Computed values

We ran r2SCAN+U on FeV2O6 (C2/m) and found that its electron effective mass along the b axis is 2.5 m₀ and its effective electron mass in the a direction is 8.2 m₀.

We ran r2SCAN meta-GGA on Sr3Ni2Ir7 (R-3m) and found that its E_form is -0.25 eV per atom.

When SrRh(PO4)2 (C2/m) is calculated with r2SCAN meta-GGA, the mean Rh spin moment together with the spin it induces in its surroundings is 1 μB.

We ran r2SCAN meta-GGA on Co2ZnSn (Fm-3m) and found that its number of electrons in occupied 5p states per Sn atom is 3.3 and its occupied Sn 5p band center relative to the Fermi level is -4.36 eV.

We ran r2SCAN meta-GGA on Sr2Ag5Zn2 (P4/mmm) and found that its reflectivity at 450 nm is 76 %, its reflectivity at 550 nm is 79 %, its reflectivity at 633 nm is 78 % and its reflectivity at 650 nm is 78 %.

We ran r2SCAN+rVV10 on K2NaLiSe2 (Ibam) and found that its effective mass of electrons is 0.29 m₀.

When PbCdI2Br2 (C2/m) is calculated with r2SCAN+rVV10, the E_form is -0.86 eV per atom.

We ran r2SCAN+U on potassium manganese chloride (Pnma) and found that its elastic constant C11 is 31.1 GPa, its elastic constant C12 is 17.1 GPa, its elastic constant C13 is 18.6 GPa, its elastic constant C22 is 52.0 GPa, its elastic constant C23 is 15.3 GPa and its elastic constant C33 is 39.6 GPa.

When VCo7 (P-6m2) is calculated with r2SCAN meta-GGA, the interband part of Im ε(ω) at a photon energy of 0.5 eV is 67, the interband part of Im ε(ω) at a photon energy of 0.75 eV is 52, the interband part of Im ε(ω) at a photon energy of 1 eV is 43, the interband part of Im ε(ω) at a photon energy of 1.25 eV is 43, the interband part of Im ε(ω) at a photon energy of 1.5 eV is 54 and the interband part of Im ε(ω) at a photon energy of 2 eV is 39.

When Sr2InGa7 (P-4m2) is calculated with r2SCAN meta-GGA, the principal component of the electric field gradient at the strontium site is 1.86 ×10²¹ V/m², the ηQ(Sr) is 0.09, the Sr quadrupolar coupling constant CQ (absolute value) is 13.7 MHz, the maximum strontium nuclear quadrupole resonance (NQR) frequency is 2.28 MHz, the principal component of the electric field gradient at the indium site is -9.79 ×10²¹ V/m² and the ηQ(In) is 0.00.

We ran r2SCAN+U on Na2LaCeTi4O12 (C2) and found that its effective valence band density of states (300 K) is 8.5e+20 cm^-3, its splitting between the top valence band and the next same-spin band is 1.79 eV and its E_VBM − E_VBM(opposite spin) is 1.88 eV.

We ran r2SCAN+rVV10 on SiSeBr (P2/m) and found that its electron DOS effective mass is 0.43 m₀, its effective density of states for electrons at T = 300 K is 7.2e+18 cm^-3, its energy offset of the second conduction band from the first is 1.02 eV, its effective mass of a hole (m*h) is 0.87 m₀, its valence-band density-of-states effective mass is 1.4 m₀ and its effective valence band density of states (300 K) is 4.4e+19 cm^-3.

We ran r2SCAN+rVV10 on C4H4ClCuN2S (P-1) and found that its number of electrons in occupied 1s states per H atom is 0.6, its mean energy of the filled hydrogen 1s states measured from the valence band edge is -7.63 eV, its number of electrons in occupied 3p states per S atom is 4.4, its mean energy of the filled sulfur 3p states measured from the valence band edge is -3.48 eV, its number of electrons in occupied 3p states per Cl atom is 5.7 and its mean energy of the filled chlorine 3p states measured from the valence band edge is -2.86 eV.

When Rb2NaPuCl6 (P21/c) is calculated with r2SCAN+U, the hull distance is 15 meV per atom and the volumetric mass density is 3.50 g/cm^3.

We ran r2SCAN meta-GGA on TiCoGe (P-62m) and found that its Ti 3d contribution to N(EF) in states per eV per Ti atom is 0.55, its Co 3d contribution to N(EF) in states per eV per Co atom is 0.28, its Ge 4s contribution to N(EF) in states per eV per Ge atom is 0.008 and its Ge 4p contribution to N(EF) in states per eV per Ge atom is 0.086.

When Sr7PoBr12 (R-3) is calculated with r2SCAN+rVV10, the number of electrons in occupied 6p states per Po atom is 5.5, the mean energy of the filled polonium 6p states measured from the valence band edge is -0.22 eV, the number of electrons in occupied 4p states per Br atom is 5.8 and the mean energy of the filled bromine 4p states measured from the valence band edge is -2.01 eV.